Calculated properties

- Er2CF2 in P-3m1: SevenNet-0 (machine-learned potential) (remark: doubtful: it relaxed to a cell whose proportions differ from the given one's by over 8%; without LO-TO splitting) highest optical phonon frequency at Γ 448 1/cm
- In2Al3P4Sb in Imm2: DFT-PBEsol (remark: without LO-TO splitting) highest optical phonon frequency at Γ 431 1/cm
- Sc₃CoAg₂ in Cmmm: PET-OMat-S (machine-learned potential) (remark: without LO-TO splitting) highest optical phonon frequency at Γ 239 1/cm
- RuCuPtAl in F-43m: PET-OMat-S (machine-learned potential) (remark: without LO-TO splitting) highest optical phonon frequency at Γ 238 1/cm